{"formula": "rhombohedral Cr2 O3", "sg": "R-3c, rhombohedral", "case": "-1.5% uniaxial strain along [0001]", "xc": "PBEsol", "largest spin moment on one atom [μB]": 2.529, "energy relative to the unstrained cell [meV/atom]": 1.266, "uniaxial stress, positive in tension [GPa]": -2.748, "expt.": "unstrained Cr2 O3 (R-3c): ordered moment = 2.8 μB (for Cr, 4.2 K)"}
{"formula": "monoclinic Co1 La8 Ni3 O17", "sg": "C2, monoclinic", "xc": "r2SCAN", "largest spin moment on one atom [μB]": 1.520}
{"formula": "delafossite AgCrO2", "sg": "R-3m, rhombohedral", "xc": "PBEsol", "remark": "not the ground state", "largest spin moment on one atom [μB]": 2.853}
{"formula": "tetragonal Ni3 O4 Tl1", "sg": "I4/m, tetragonal", "xc": "PBE+U", "largest spin moment on one atom [μB]": 1.710}
{"formula": "trigonal Bi1 S2 Se2 V1", "sg": "P3m1, trigonal", "xc": "HSE06", "largest spin moment on one atom [μB]": 1.266}
{"formula": "cubic B1 Co2 Fe4 Mo6", "sg": "Fd-3m, cubic", "xc": "PBE", "largest spin moment on one atom [μB]": 0.270}
{"formula": "monoclinic Cd1 Mn1 Se2", "sg": "C2/m, monoclinic", "case": "-1% biaxial strain in the (010) plane", "xc": "PBEsol", "largest spin moment on one atom [μB]": 4.119, "energy relative to the unstrained cell [meV/atom]": 1.456, "mean in-plane stress, positive in tension [GPa]": -1.071}
{"formula": "monoclinic Fe1 K1 Te2", "sg": "C2/c, monoclinic", "case": "-1.5% biaxial strain in the (010) plane", "xc": "PBE", "largest spin moment on one atom [μB]": 2.850, "energy relative to the unstrained cell [meV/atom]": 1.806, "mean in-plane stress, positive in tension [GPa]": -0.594}
{"formula": "tetragonal F6 Na2 V1", "sg": "P4_2/mnm, tetragonal", "xc": "PBE+U", "largest spin moment on one atom [μB]": 0.990}
{"formula": "pyrochlore Y2Mn2O7", "case": "-2.25% uniaxial strain along [001], other dimensions held", "xc": "PBEsol", "largest spin moment on one atom [μB]": 2.454, "energy relative to the unstrained cell [meV/atom]": 6.460, "uniaxial stress, positive in tension [GPa]": -8.375}
{"formula": "LiNbO3-type MnSnO3", "xc": "PBEsol", "remark": "not the ground state", "largest spin moment on one atom [μB]": 4.405}
{"formula": "tetragonal Li1 Mn1 O4 P1", "sg": "P-42c, tetragonal", "xc": "LAK", "largest spin moment on one atom [μB]": 4.498, "expt.": "Li1 Mn1 O4 P1 (olivine, Pnma): ordered moment = 5.2 μB (for Mn, neutron diffraction)"}
{"formula": "trigonal Ag1 O8 V3 Y1", "sg": "P3m1, trigonal", "xc": "r2SCAN", "largest spin moment on one atom [μB]": 1.050}
{"formula": "orthorhombic Li2 Mn1 O7 V2", "sg": "Cmcm, orthorhombic", "xc": "PBE+U", "largest spin moment on one atom [μB]": 4.610}
{"formula": "orthorhombic F4 O1 Rb2 V1", "sg": "Cmcm, orthorhombic", "xc": "PBE+U", "largest spin moment on one atom [μB]": 1.050}
{"formula": "Br1 Cl1 Co1", "case": "2D form", "xc": "PBEsol", "largest spin moment on one atom [μB]": 2.428}